Compound, Space group, Case, Functional, Remark, Result
β-gallium sesquioxide, C2/m, "Co on the Ga site (Co_{Ga}), at the Ga site with 6 O neighbors (average distance 2.00 Å), spin moment 0 μB in the 0 charge state and 1 μB in the -1 charge state, with the -1 charge state in a metastable structure", HSE, the spin is unsure; a lower electronic state was found; the host also self-traps holes; such energies were too low in their lab check, vertical photoluminescence energy for hole capture at charge -1 1.96 eV
bixbyite diindium trioxide, Ia-3, "Na on the In site (Na_{In}), In site with O coordination number 6 and average bond distance 2.18 Å, supercell moment 1 μB for charge -1, 0 μB for charge -2", DD-r²SCAN, one charge is never the lowest (negative U); such values missed their lab check, "vertical PL energy, conduction band electron captured by the defect at q = -1 0.52 eV; E_opt (vertical), electron photoionization to the conduction band from charge -2 2.81 eV"
cubic yttrium sesquioxide, -, "vanadium on the Y site, Y site with O coordination number 6 and average bond distance 2.28 Å, supercell moment 2 μB for charge 0, 3 μB for charge -1", DD-r²SCAN, the host also self-traps holes; such values missed their lab check, vertical photoluminescence energy for hole capture at charge -1 3.27 eV; E_abs for hole photoemission to the valence band from q = 0 (vertical) 5.98 eV
monoclinic ZrO2, P21/c, "interstitial C, net spin 1 μB at charge +3 and 0 μB at charge +2, in a metastable form at charge +2", DD-r²SCAN, one charge is never the lowest (negative U); such values missed their lab check, "vertical PL energy, conduction band electron captured by the defect at q = +3 1.20 eV; E_opt (vertical), electron photoionization to the conduction band from charge +2 4.90 eV"
o-hafnium(IV) oxide, Pca21, "Sr on the Hf site (Sr_{Hf}), spin-polarized, total moment 1 μB at charge state +1 and 0 μB at charge state 0", r²SCAN, the same atoms are lower as another defect; such energies were too low in their lab check, "vertical PL energy, conduction band electron captured by the defect at q = +1 3.65 eV; E_abs for hole photoemission to the valence band from q = +1 (vertical) 1.29 eV"
wurtzite AlN, P63mc, "Sb on N's site, net spin 1 μB at charge +1 and 0 μB at charge 0", r²SCAN, such energies were too low in their lab check, "vertical PL energy, conduction band electron captured by the defect at q = +1 2.66 eV; E_opt (vertical), electron photoionization to the conduction band from charge 0 4.06 eV; vertical photoluminescence energy for hole capture at charge 0 0.85 eV; E_abs for hole photoemission to the valence band from q = +1 (vertical) 2.25 eV"
alpha-aluminum(III) oxide, -, "interstitial Mo (Mo_{i}), spin-polarized, total moment 1 μB at charge state -1 and 0 μB at charge state -2", DD-r²SCAN, one charge is never the lowest (negative U); such values missed their lab check, "vertical PL energy, conduction band electron captured by the defect at q = -1 1.08 eV; E_opt (vertical), electron photoionization to the conduction band from charge -2 3.33 eV; vertical photoluminescence energy for hole capture at charge -2 6.82 eV; E_abs for hole photoemission to the valence band from q = -1 (vertical) 9.06 eV"
gallium mononitride, -, "Cd–vacancy defect pair (Cd_{Ga}–V_{Ga}), spin-polarized, total moment 2 μB at charge state +2 and 1 μB at charge state +1", HSE, the same atoms are lower as another defect; such energies were too low in their lab check, "vertical PL energy, conduction band electron captured by the defect at q = +2 2.08 eV; E_abs for hole photoemission to the valence band from q = +2 (vertical) 1.13 eV"
ordered Hf0.5Zr0.5O2, Pc, "Mg–vacancy defect pair (Mg_{Hf}–V_{O}), O site, CN = 2 Hf + 2 Zr, ⟨d⟩ = 2.19 Å, M = 1 μB (q = -1) and 0 μB (q = -2), metastable geometry for q = -1", HISS, such values missed their lab check, "vertical PL energy, conduction band electron captured by the defect at q = -1 0.52 eV; E_opt (vertical), electron photoionization to the conduction band from charge -2 2.49 eV"
gallium monoarsenide, -, "antisite Ga on the As sublattice (Ga_{As}), spin-polarized, total moment 0 μB at charge state 0 and 1 μB at charge state -1", HISS, the spin is unsure; such values missed their lab check, "vertical PL energy, conduction band electron captured by the defect at q = 0 0.49 eV; E_opt (vertical), electron photoionization to the conduction band from charge -1 1.42 eV; vertical photoluminescence energy for hole capture at charge -1 0.30 eV; E_abs for hole photoemission to the valence band from q = 0 (vertical) 1.23 eV"
3C-carborundum, -, "Mn on the Si site (Mn_{Si}), spin-polarized, total moment 2 μB at charge state +1 and 3 μB at charge state 0", r²SCAN, such energies were too low in their lab check, "vertical PL energy, conduction band electron captured by the defect at q = +1 0.29 eV; E_opt (vertical), electron photoionization to the conduction band from charge 0 0.98 eV; vertical photoluminescence energy for hole capture at charge 0 0.74 eV; E_abs for hole photoemission to the valence band from q = +1 (vertical) 1.44 eV"
zincblende Si0.5Ge0.5, -, "vacancy–H defect pair (V_{Ge}–H_{i}), ordered alloy, total magnetic moment 1 μB for q = 0 and 0 μB for q = -1", r²SCAN, the same atoms are lower as another defect; the spin is unsure; a lower electronic state was found; such energies were too low in their lab check, "vertical PL energy, conduction band electron captured by the defect at q = 0 0.20 eV; E_abs for hole photoemission to the valence band from q = 0 (vertical) 0.58 eV"